{"compound": "amorphous Ga-Zn oxide (Ga:Zn = 5:1)", "system": "Zn atom (neighbours O at 1.99, 2.03, 2.21 and 2.42 Å; H at 1.82 Å; nearest metal Ga at 3.00 Å; 1.82 Å from the defect) at an O vacancy holding one H (charge 0; as H on metal; the missing O was bonded to 2 Ga and 1 Zn; nearest metals Ga at 1.9 Å, Ga at 2.0 Å, Zn at 2.3 Å, Ga at 3.2 Å and Ga at 3.3 Å)", "method": "HSE06 on r2SCAN geometries", "remark": "a learned potential made the glass; it may ionize in a larger cell; this form is never the stable one in HSE06", "net s spin on the atom (in its PAW sphere) [electrons]": 0.006, "net p spin on the atom (in its PAW sphere) [electrons]": 0.006, "net d spin on the atom (in its PAW sphere) [electrons]": 0.003}
{"compound": "Al surface vacancy on Al-terminated D0_22-Al₃V(101)", "system": "bulk-truncated surface, most stable termination", "method": "RPBE", "remark": "not checked against measurements; a lower form of the defect may exist; this ideal face wouldn't be stable in equilibrium", "effective formation energy (against the bulk, stoichiometric crystal at 300 °C) [eV]": 0.33}